- SiGe5 (P63mc, hexagonal): TASK theoretical smallest direct gap 0.684 eV